DFT results

- amorphous Si3N4 slab bearing 4.3 NH2 and 4.3 NH per square nanometer of surface, etch step (*N)SiF3 + HF(g) → *NH + SiF4(g) (HF breaking the last Si-N back bond, with a neighbouring group of the surface as the proton's relay; once the site has reacted with 2 HF), Si center with bond distances of 1.58, 1.58 and 1.58 Å to F and 1.67 Å to N before reaction, 1.67 Å bond cleaved, 1.16 nm² simulation cell: r2SCAN+rVV10 (remark: its edge-sharing tetrahedra may be unusually reactive; one patch of a glass that a learned potential made; one site of one small amorphous model; the surface is metastable, as it has a lower form) product N–H bond length (shorter of the two newly formed bonds) 1.01 Å, newly formed N-H bond distance in the relaxed product, longer of two 1.01 Å